DFT results

Crystal  Space group  System  Method  Largest spin moment on one atom [μB]
lithium tetrahydridoborate (LiBH4)  Ama2  neutral vacant lithium site, 48-atom cell  DFT-r2SCAN  0.040
K3NaFe2O8  P-3m1  rhodium substitutional on iron, 1 in 6  DD-RSH-CAM  3.096
potassium chromite (KCrO2)  C2/m  -  TASK  3.055
Na2US3(010) slab  C2/m  5.9 Å film  DFT-HSE06  1.842